Compound & Case & Method & Result \\
\hline
gaseous As(OH) & name: hydroxoarsenic & ωB97X-D3(BJ) & zero-point energy correction 0.338 eV \\
gaseous Zr(NH2)2(NMe2)2 & name: diamidobis(dimethylamido)zirconium & ωB97X-D3(BJ) & zero-point energy correction 5.779 eV \\
gaseous Fe(CO)3(NH3) & name: amminetricarbonyliron & ωB97X-D3(BJ) & zero-point energy correction 1.701 eV \\
gaseous AsH(vinyl) & name: hydrido(vinyl)arsenic & ωB97X-D3(BJ) & zero-point energy correction 1.341 eV; minimum harmonic frequency ω$_{min}$ 238 cm-1; maximum harmonic vibrational wavenumber 3236 cm-1 \\